We ran PBEsol on CuAl (P-6m2) and found that its (ρλ)_ab is 12.68 10⁻¹⁶ Ω m² and its ρ0 × λ (∥ c) is 12.44 10⁻¹⁶ Ω m².
We ran PBE on TiTaC2 (No. 123) and found that its (ρλ)_ab is 9.469 10⁻¹⁶ Ω m² and its ρ0 × λ (∥ c) is 9.518 10⁻¹⁶ Ω m².
We ran PBEsol on AgCu2Sn (No. 187) and found that its (ρλ)_ab is 8.456 10⁻¹⁶ Ω m² and its ρ0 × λ (∥ c) is 9.604 10⁻¹⁶ Ω m².
We ran PBEsol on D022-TiGa3 (No. 139) (on the lattice of TiAl3) and found that its (ρλ)_ab is 14.05 10⁻¹⁶ Ω m² and its ρ0 × λ (∥ c) is 14.51 10⁻¹⁶ Ω m².
When AlB2-type magnesium diboride is calculated with r²SCAN, the (ρλ)_ab is 8.597 10⁻¹⁶ Ω m² and the ρ0 × λ (∥ c) is 10.66 10⁻¹⁶ Ω m².
When TiNbSi2 (R-3m) is calculated with PBEsol, the (ρλ)_ab is 12.31 10⁻¹⁶ Ω m² and the ρ0 × λ (∥ c) is 18.21 10⁻¹⁶ Ω m².
When hcp silver is calculated with PBEsol, the (ρλ)_ab is 7.990 10⁻¹⁶ Ω m² and the ρ0 × λ (∥ c) is 8.755 10⁻¹⁶ Ω m².
We ran PBE on V2CuAl (No. 156) and found that its (ρλ)_ab is 9.551 10⁻¹⁶ Ω m² and its ρ0 × λ (∥ c) is 11.80 10⁻¹⁶ Ω m².
We ran LDA on delta-tungsten carbide and found that its (ρλ)_ab is 23.75 10⁻¹⁶ Ω m² and its ρ0 × λ (∥ c) is 27.88 10⁻¹⁶ Ω m².
When 1T-tantalum disulfide is calculated with PBE+D3(BJ), the (ρλ)_ab is 9.660 10⁻¹⁶ Ω m² and the ρ0 × λ (∥ c) is 33.95 10⁻¹⁶ Ω m².
We ran PBEsol on hcp Mg (P63/mmc) and found that its (ρλ)_ab is 9.682 10⁻¹⁶ Ω m² and its ρ0 × λ (∥ c) is 9.081 10⁻¹⁶ Ω m².
We ran PBEsol on HfMoC (No. 156) and found that its (ρλ)_ab is 17.11 10⁻¹⁶ Ω m² and its ρ0 × λ (∥ c) is 21.36 10⁻¹⁶ Ω m².
When γ''-NbNi3 (I4/mmm) is calculated with PBE, the (ρλ)_ab is 11.79 10⁻¹⁶ Ω m² and the ρ0 × λ (∥ c) is 19.90 10⁻¹⁶ Ω m².
We ran PBEsol on AgAl3 (No. 139) and found that its (ρλ)_ab is 6.465 10⁻¹⁶ Ω m² and its ρ0 × λ (∥ c) is 7.275 10⁻¹⁶ Ω m².
When hcp Ru (P63/mmc) is calculated with PBEsol, the (ρλ)_ab is 5.117 10⁻¹⁶ Ω m² and the ρ0 × λ (∥ c) is 3.852 10⁻¹⁶ Ω m².
We ran PBEsol on TaGa3 (I4/mmm) and found that its (ρλ)_ab is 41.07 10⁻¹⁶ Ω m² and its ρ0 × λ (∥ c) is 28.33 10⁻¹⁶ Ω m².